{"formula": "amorphous InGaZnO4 quenched at 270 K/ps", "case": "Ga atom (bonded to 4 O; 2.67 Å from the defect) at an O vacancy (charge +2; the missing O was bonded to 2 Ga and 1 Zn; nearest metals Ga at 2.1 Å, Ga at 2.7 Å, Zn at 2.7 Å, Ga at 3.4 Å and Zn at 3.9 Å)", "xc": "HSE06 on r²SCAN geometries", "remark": "such values missed their lab check; a learned potential made the glass", "⁷¹Ga C_Q [MHz]": -24.2}